B2 PdTi (Pm-3m) | DFT (PBE) | density of states N(E) averaged over approximately EF ± 0.2 eV 1.613 states/eV per atom | avg. Fermi velocity vF 3.431 10⁵ m/s | elastic stiffness constant C11 122.9 GPa | elastic stiffness constant C12 168.0 GPa | elastic stiffness constant C44 45.51 GPa